Simulation summary

Calculations on CaMgS2 [R-3m] with AMSET without the carriers' screening of phonons (r²SCAN's bands fitted to HSE06's, with spin-orbit coupling) yield a share of polar phonons in the pure crystal's scattering of electrons at 900 K of 98 %, a ratio of the best axis's peak power factor with electrons at 900 K by AMSET to the worst axis's at that doping of 1.2, a peak power factor with electrons at 900 K by AMSET along the best axis of 11.0 μW/(cm K²), a conductivity with 10¹⁹ electrons per cm³ at 900 K by AMSET of 13 S/cm and a mobility with 10¹⁹ electrons per cm³ at 900 K by AMSET of 8 cm²/(V s).
Calculations on orthorhombic O5TiY2 [No. 62] with r²SCAN+rVV10 yield a density of 4.78 g/cm³, an energy above competing phases of -12 meV/atom and a cohesive energy of 7.27 eV/atom.